DFT results

Within scalar-relativistic r2SCAN, a neutral Ni atom interacting with a neutral Se atom in vacuum (lowest electronic state found, the interaction energy over the bare nuclei's repulsion) (remark: not checked against measurements) is found to have a φ(r = 0.6 Å) of 0.0366, a φ(r = 0.7 Å) of 0.0246, a φ(r = 0.8 Å) of 0.0166, a φ(r = 0.9 Å) of 0.0108, a φ(r = 1 Å) of 0.00706 and a φ(r = 1.1 Å) of 0.00465. Within ωB97X-D3(BJ), the gas-phase insertion WH2Cp2 + SiH2 → WH(SiH3)Cp2 is found to have a singlet TS entropy relative to isolated reactants (T = 298 K, p = 1 bar) of -160.9 J/(mol K) and a zero-point vibrational energy contribution to the enthalpy of activation from separated reactants along the singlet path of 10.1 kJ mol⁻¹.